DFT results

Formula	Space group	Method	Result
Ba₂ZnSn₃	Fmmm	r2SCAN	optical reflectivity R at 450 nm 41 %; optical reflectivity R at 550 nm 46 %; optical reflectivity R at 633 nm 46 %; optical reflectivity R at 650 nm 46 %
YSc5	R32	r2SCAN	mean atoms-in-molecules (AIM) basin volume for Y 26.8 Å³; mean atoms-in-molecules (AIM) basin volume for Sc 24.3 Å³